MgZr2N (R-3m), (0001) face
functional: RPA, on RPBE's structures
E_ads^RPA(CO): -2.30 eV

ErB2C2 (P4/mbm), (0 0 1) face
functional: RPA, on RPBE's structures
E_ads^RPA(CO): -2.11 eV

ZrGeSi (Cmcm), (1 3 1) face
functional: RPA, on RPBE's structures
E_ads^RPA(CO): -0.90 eV

ZrTa2C2 (R-3m), (0001) face, sites: 2
functional: RPA, on RPBE's structures
E_ads^RPA(CO): -2.17 eV

Zr2Nb2C3 (R-3m), (0001) surface, sites: 2
functional: RPA, on RPBE's structures
E_ads^RPA(CO): -2.20 eV

Ba2Ag3In (Cm), (0 0 1) face
functional: RPA, on RPBE's structures
remark: relaxed again to a volume 10% larger than its try's
E_ads^RPA(CO): -0.20 eV

HfReSi (P-62m), (10-10) surface
functional: RPA, on RPBE's structures
E_ads^RPA(CO): -2.52 eV

TiTaC2 (R-3m), (10-14) face
functional: RPA, on RPBE's structures
E_ads^RPA(CO): -0.54 eV

Ti2V2C3 (R-3m), (0001) face, sites: 2
functional: RPA, on RPBE's structures
E_ads^RPA(CO): -1.91 eV

Ti3ZnB4 (P-6m2), (0001) surface, sites: 2
functional: RPA, on RPBE's structures
E_ads^RPA(CO): -2.58 eV

CaPd2Si2 (I4/mmm), (112) surface, sites: 1
functional: RPA, on RPBE's structures
E_ads^RPA(CO): -0.30 eV

TbTiSi (P4/nmm), (0 0 1) face
functional: RPA, on RPBE's structures
E_ads^RPA(CO): -0.96 eV

BaNi4TlAs4 (Cmmm), (0 1 0) face
functional: RPA, on RPBE's structures
E_ads^RPA(CO): -0.18 eV

NiIr3Si2 (P2_1/m), (0 0 1) face, sites: 2
functional: RPA, on RPBE's structures
E_ads^RPA(CO): -1.56 eV

DyTl3 (Pm-3m), (1 1 1) face
functional: RPA, on RPBE's structures
remark: relaxed again to a volume 8% larger than its try's
E_ads^RPA(CO): -0.70 eV

Ru5In2Ga9 (I4/mmm), (0 0 1) face, sites: 2
functional: RPA, on RPBE's structures
E_ads^RPA(CO): -1.22 eV

CaNi6Si4 (P-6m2), (10-11) face
functional: RPA, on RPBE's structures
E_ads^RPA(CO): -1.68 eV

CaCo2Si3 (I4/mmm), (0 0 1) face, sites: 2
functional: RPA, on RPBE's structures
E_ads^RPA(CO): -2.04 eV

LaPd2Ga (Pnma), (1 0 0) face
functional: RPA, on RPBE's structures
E_ads^RPA(CO): -0.90 eV

MgZnS2 (P-4m2), (1 1 2) face, sites: 1
functional: RPA, on RPBE's structures
E_ads^RPA(CO): -0.41 eV

Hf2TaB6 (P6/mmm), (11-21) face
functional: RPA, on RPBE's structures
E_ads^RPA(CO): -1.14 eV

PmMg2Ir (Cmcm), (001) surface
functional: RPA, on RPBE's structures
E_ads^RPA(CO): -1.22 eV

Li2RhIn (F-43m), (1 1 1) face
functional: RPA, on RPBE's structures
E_ads^RPA(CO): -1.38 eV

NbNi2Ir (Cmcm), (001) surface
functional: RPA, on RPBE's structures
E_ads^RPA(CO): -1.61 eV